With DFT-r2SCAN, we obtain for the Fe₂SrOS₂ (011) surface (space group Pmmn) (FeS₂-terminated, with Sr beneath) a local magnetic moment of the topmost Fe atoms of 2.94 Bohr magnetons.
With DD-RSH-CAM, we obtain for a fluorine monovacancy in tilasite (CaMgAsO₄F) a transition level ε(+/−) measured from the VBM of 6.08 eV and a transition level ε(+/−) measured down from the CBM of 2.76 eV.
With DFT-HSE06, we obtain for antisite calcium on the aluminum sublattice in dicalcium aluminate (space group Ima2) (4a position with (x, y, z) = (0, 0, 0.49)) (remark: further charges may be stable) a transition level ε(0/−) measured from the VBM of 0.61 eV and a transition level ε(0/−) measured down from the CBM of 4.74 eV.
Calculations on interstitial Zr in ZrSi2O6 (space group C2/c) with DFT-HSE06 yield a transition level ε(+/0) measured from the VBM of 5.60 eV, a transition level ε(+/0) measured down from the CBM of 1.18 eV, a transition level ε(0/−) measured from the VBM of 5.95 eV, a transition level ε(0/−) measured down from the CBM of 0.84 eV, a transition level ε(−/2−) measured from the VBM of 6.38 eV and a transition level ε(−/2−) measured down from the CBM of 0.41 eV.
With DFT-r2SCAN, we obtain for the Zn₅Rh₆Si (011) surface (space group Immm) (terminated by a half layer of Zn, with Rh, Zn and Rh beneath) a direction-averaged surface stress (tensile positive) of 1.3 N/m.
Calculations on Cl on S's site in AgTaS3 (space group Cmcm) (site 4c at 0 0.9 0.25, in the growth that favours it most) with r²SCAN with HSE06 band edges yield a formation energy for EF in the middle of the band gap of 1.02 eV.
Calculations on F on S's site in NaBS2 (space group R-3c) (site 18e at 0.24 0 0.25) with r²SCAN with HSE06 band edges yield a no. of unpaired electrons for defect charge +1 of 0.00, a no. of unpaired electrons for defect charge 0 of 1 and a no. of unpaired electrons for defect charge -1 of 0.00.
Calculations on the W₂VAlO₈ (010) surface (space group P2/c) (terminated by 4 O, with AlV beneath, from the bulk band edges) with DFT-HSE06 yield an electron affinity (EA) of 3.3 eV.
Calculations on Pt migration by the interstitial mechanism in ZnO (wurtzite, charge 0) with CCSD(T) embedded in RPA+ (remark: this method missed its lab check) yield an E_mig (within the (0 0 1) plane) of 1.38 eV.
Calculations on a cadmium monovacancy in Al₄CdAs₄Se (space group R3m) with DFT-HSE06 (remark: further charges may be stable) yield a transition level ε(−/2−) measured from the VBM of 1.01 eV and a transition level ε(−/2−) measured down from the CBM of 1.23 eV.
Calculations on the (001) surface of Zr2Pd2GaBi (space group I-42d) (ending in half a plane of Pd over Zr) with DFT-r2SCAN yield a work function φ of 3.7 eV.
Calculations on the SnFeF₄ (101) surface (space group P-1) (terminated by a half layer of Fe, with F beneath, from the bulk band edges) with r²SCAN+U yield an electron affinity (EA) of 2.5 eV.
With r²SCAN+rVV10, we obtain for the NbK₃S₄ (001) surface (space group Pnma) (S-terminated, with 2 K beneath, from the bulk band edges) an electron affinity (EA) of 2.1 eV.
Calculations on an oxygen monovacancy in aragonite (calcium carbonate) (position 8d, fractional coordinates 0.09, 0.03, 0.82, growth limit with the lowest E_form for this defect) with r²SCAN with HSE06 band edges yield a defect formation energy of the +2 charge state for EF at the valence band edge of -2.31 eV, a defect formation energy of the +1 charge state for EF at the valence band edge of -0.53 eV, a defect formation energy of the 0 charge state for EF at the valence band edge of 1.94 eV, a defect formation energy of the -1 charge state for EF at the valence band edge of 6.88 eV and a defect formation energy of the -2 charge state for EF at the valence band edge of 12.26 eV.
Calculations on the SnSr₄Se₅ (100) surface (space group I4) (SrSe-terminated, with SrSe, SrSe and SrSe beneath, from the bulk band edges) with DFT-HSE06 yield an ionisation energy of 4.2 eV.
With r²SCAN+rVV10 with HSE06 band edges, we obtain for iron at the germanium position in SnGeS₃ (space group P2₁/c) (remark: further charges may be stable) a transition level ε(−/2−) measured from the VBM of 1.13 eV and a transition level ε(−/2−) measured down from the CBM of 1.03 eV.
With DFT-r2SCAN, we obtain for the VIrO₅ (001) surface (space group C2/c) (terminated by a half layer of O, with Ir beneath and, on the other side, terminated by a half layer of O, with O and VO beneath) an averaged surface energy E_surf of 1.06 J/m² and a directionally averaged mean tensile surface stress f of -0.5 N/m.
With r²SCAN+U, we obtain for a random alloy of Mg0.75Mn0.25V2O4 (space group I41/a) a mean separation between nearest-neighbor magnesium and oxygen atoms of 1.97 Å and a mean separation between nearest-neighbor manganese and oxygen atoms of 2.02 Å.
Calculations on the ordered In₀.₇Ga₀.₃ (1-20) surface (space group P-1) (In₇Ga₃-terminated, with In₇Ga₃ beneath) with DFT-r2SCAN yield a surface energy γ of 0.4 J/m².
Calculations on chlorine at the sulfur position in zinc phosphorus trisulfide (space group C2/m) (8j site at (0.25, 0.33, 0.25), most favorable growth conditions for the defect) with r²SCAN+rVV10 with HSE06 band edges yield a formation energy for EF in the middle of the band gap of 1.18 eV.
With DFT-r2SCAN, we obtain for the (31-2) surface of HgCd4O5 (space group C2/m) (ending in HgCd4O5 over HgCd4O5) a direction-averaged surface stress (tensile positive) of 2.3 N/m.
With r²SCAN+rVV10, we obtain for PuBr₂F (space group P6₃/mmc) a minimum Pu–F interatomic distance of 2.37 Å and a minimum Pu–Br interatomic distance of 3.07 Å.
Calculations on LiGeSbF₆ (space group P3) with r²SCAN+rVV10 yield a layer thickness between outermost atomic planes of 3.23 Å, a monolayer strain on release from the crystal of 0.4 %, a repeat distance per layer in the bulk of 4.54 Å and a minimum interatomic separation between neighbouring layers of 2.94 Å.
Calculations on the beta-vanadium pentoxide (10-2) surface (terminated by a half layer of O, with O (out of VO), O, V, V (out of VO), a half layer of O and O beneath, from the bulk band edges) with DFT-HSE06 yield an electron affinity (EA) of 7.0 eV. Experiment gives V2O5 (Pmmn) an electron affinity of 6.46 eV.